Computed values

We ran HSE06 ΔSCF on r²SCAN+rVV10 geometries on a Si atom (in H3OSi; bonded to 2 H and O, and to O of the surface) of the adsorbed product of the step O-SiH2I* + H2O → O-SiH2(OH)* + HI (earlier: SiH2I2 binds at O-H and loses I as HI) on α-cristobalite SiO2(101) with 4.9 single silanols per nm² (coverage 0.61 per nm²) (remark: its lab check passed, but had no case like this; the product may have lower forms) and found that its Si 2p3/2 BE (vs. E_vac of the adsorbate-free surface, one-point calibration to experiment) is 107.87 eV and its ΔEB(Si 2p3/2) relative to the substrate line is -0.82 eV. When a Ga atom (neighbours O at 1.81, 1.82 and 1.82 Å; nearest metal Ga at 2.78 Å; 1.75 Å from the defect) at an O vacancy (charge +1; the missing O was bonded to 2 Ga and 1 Zn; nearest metals Ga at 1.7 Å, Ga at 1.8 Å, Zn at 2.6 Å, Zn at 3.2 Å and Ga at 3.3 Å) in amorphous In-Ga-Zn-O (In:Ga:Zn = 1:3:6) is calculated with LAK on r²SCAN geometries (remark: not checked against measurements; a learned potential made the glass; the isotropic part lacks core polarization; this form is never the stable one in HSE06), the A_iso(⁶⁹Ga) is 678 MHz, the principal value of A(⁶⁹Ga) with the smallest magnitude is 618 MHz, the intermediate-magnitude ⁶⁹Ga A-tensor principal component is 620 MHz and the ⁶⁹Ga hyperfine principal value (largest in magnitude) is 797 MHz. We ran r²SCAN+rVV10 on the reaction P(SiH3)3(g) + Cl* → P(SiH3)2* + SiH3Cl(g) (exchange with a surface group; the two bonds swap partners) at a surface Si atom on Cl:Si(111) surface (slab area 1.15 nm² per cell) and found that its TS bond length of the new P-Si bond is 2.43 Å, its TS bond length of the new Si-Cl bond is 2.37 Å, its saddle-point distance R(P···Si) of the bond broken in the reaction is 2.39 Å and its saddle-point distance R(Si···Cl) of the bond broken in the reaction is 3.72 Å. We ran HSE06 on r²SCAN geometries on an O atom (neighbours In at 2.09 Å (which has 5 O), In at 2.13 Å (6 O), In at 2.13 Å (5 O), In at 2.58 Å (6 O); 2.78 Å from the defect) at an O vacancy holding two H (charge 0; as two H on metals; the missing O was bonded to 4 In; nearest metals In at 2.0 Å, In at 2.2 Å, In at 2.3 Å, In at 2.6 Å and In at 3.7 Å) in am-In₂O₃ (remark: such values missed their lab check; a learned potential made the glass; the sign means little, as η is near 1) and found that its ¹⁷O QCC (C_Q) is 3.64 MHz and its asymmetry parameter of the nuclear quadrupole interaction is 0.95. When gaseous Te(SH) (name: (sulfanyl)tellurium) is calculated with ωB97X-D3(BJ), the harmonic vibrational frequency of mode 1 of 3 (ascending order) is 414 cm-1, the harmonic vibrational frequency of mode 2 of 3 (ascending order) is 813 cm-1 and the harmonic vibrational frequency of mode 3 of 3 (ascending order) is 2731 cm-1. When O_i in a-In-Ga-Zn-O (In:Ga:Zn = 2:1:2) (where the defect of charge 0 is a peroxide species, each O coordinated to Zn and In, the first at 2.00 and 2.14 Å, the second at 1.93 and 2.27 Å, respectively) is calculated with HISS (remark: a learned potential made the glass; not checked against measurements, and a related check on crystals missed; one site in one model), the transition level ε(2-/0) measured down from the CBM is 0.80 eV and the transition level ε(2-/0) measured from the VBM is 2.43 eV. When a B–H defect pair (B_Mg–Hᵢ) in rock-salt magnesium monoxide (charge 0, atom: B with 1 H at 1.14 Å, 3 O at 1.56 Å and 3 Mg at 2.51 Å, part of the defect) is calculated with HSE06 ΔSCF on r²SCAN geometries (remark: such values missed their lab check, which had only other elements), the B 1s binding energy minus that of boron substituting for magnesium in charge state +1 is -3.10 eV. When the etch step *Ti + *OH + HBr(g) → *Ti-Br + H2O(g) (HBr turning OH into H2O) on hydroxylated anatase TiO2(001), with 4.7 terminal OH per nm² (1.28 nm² cell) is calculated with r²SCAN+rVV10 (remark: not checked against measurements), the pre-reaction adsorption energy, negative for a bound state is -0.44 eV, the reaction energy from the separated reactants to the separated products is 1.06 eV and the ΔE from separated reactants to adsorbed products, prior to desorption is -0.73 eV. When the gas-phase ion-pair formation e⁻ + InMe(NiPr2) → In(NiPr2)⁺ + CH3⁻ + e⁻ is calculated with r²SCAN-D4//ωB97X-D3(BJ) (remark: not checked against measurements), the thermodynamic threshold (T = 0 K) is 7.34 eV. We ran rev-vdW-DF2 on SiBrI₂ surface species on an MoSi₂(112) slab (tetragonal, Si-terminated) and found that its q_ads (Bader) is -0.28 e, its Δφ on adsorption at 1.24 nm² per adsorbate is 0.34 eV and its maximum harmonic vibrational wavenumber of the adsorbate is 417 cm-1. We ran rev-vdW-DF2//r²SCAN+rVV10 on the reaction N-AlMe2* + NH3 + NH3 → N-AlMe(NH2)* + CH4 + NH3 (co-reactant's ligand exchange; following N-H* + AlMe3 → N-AlMe2* + CH4; the grafted Al is bonded to one N and one NH2 of the surface) on AlN(10-10), with one NH2 on each top Al and one H on each top N (0.93 nm² cell) (remark: r2SCAN+rVV10 missed its lab check on barriers; a higher saddle may lie on the way) and found that its activation energy from the adsorbed state is 1.90 eV, its energy of the transition state above the separated reactants is 1.19 eV and its activation energy of the reverse reaction starting from the adsorbed products is 2.48 eV. When Rh in place of one Cu atom 1.0 Å below the Al-terminated θ-CuAl2(001) surface is calculated with rev-vdW-DF2 (remark: this method missed its lab check on pure metals), the substitution energy E_sub (Rh on the Cu site, elemental solid reference states) is -1.83 eV and the E_seg (vs. equivalent site 3.5 Å deep, negative when this site is preferred) is -0.11 eV.